Computed values

Task: estimate the DFT (r2SCAN) result for an O atom (bonded to 4 Zn; 3.04 Å from the defect) at an O vacancy holding one H (charge +1; as H on metal; the missing O was bonded to 1 In and 3 Zn; nearest metals Zn at 1.6 Å, Zn at 2.3 Å, In at 2.3 Å, Zn at 2.9 Å and Zn at 3.6 Å) in amorphous indium-zinc oxide (1:2 In:Zn) (remark: such values missed their lab check; a learned potential made the glass; includes a lasting rearrangement of the glass).
Answer: ¹⁷O NMR quadrupolar coupling parameter C_Q 2.40 MHz and η_Q 0.53

Q: What does r²SCAN with semicore states give for an O atom (bonded to 2 In and 2 Zn at 2.00 to 2.24 Å) in InGaZnO4 (amorphous, low density, 4.75 g/cm³) (pristine, quenched model 2) (remark: such values missed their lab check; a learned potential made the glass; the sign means little, as η is near 1)?
A: The ¹⁷O NMR quadrupolar coupling parameter C_Q is 3.43 MHz.

Task: estimate the r²SCAN with semicore states result for an O atom (bonded to 4 Zn at 1.89 to 2.04 Å) in amorphous indium-zinc oxide (1:1 In:Zn) (pristine, quenched model 4) (remark: such values missed their lab check; a learned potential made the glass).
Answer: ¹⁷O NMR quadrupolar coupling parameter C_Q -2.54 MHz

Task: estimate the HSE06 on r²SCAN geometries result for an O atom (bonded to 3 In and 1 Ga; 3.72 Å from the defect) at interstitial H (charge +1; as a hydroxyl; nearest metals Ga at 2.4 Å, Ga at 2.5 Å, In at 2.5 Å, In at 2.6 Å and Ga at 3.1 Å) in amorphous indium-gallium oxide (1:1 In:Ga) (remark: such values missed their lab check; a learned potential made the glass).
Answer: ¹⁷O NMR quadrupolar coupling parameter C_Q -1.70 MHz